Simulation summary

crystal  space group  case  theory  remark  ¹⁷O hyperfine coupling (Axx + Ayy + Azz)/3 [MHz]  ¹⁷O dipolar hyperfine coupling T (A∥ = a_iso + 2T) [MHz]  ¹⁷O NQCC [MHz]  local spin population from Voronoi analysis [electrons]
HfO₂  Pca2₁, #29  Si-O pair (Si_{Hf}–Oᵢ), charge -1, spin 1/2, about C1 symmetry, nucleus: O with 3 Hf at 2.03 to 2.14 Å, 4.55 Å from the atom with the most spin  PBEsol on HSE06 geometries  this charge is never the stable one; the electron may be partly the host's own  -3.91  -4.15  1.42  0.025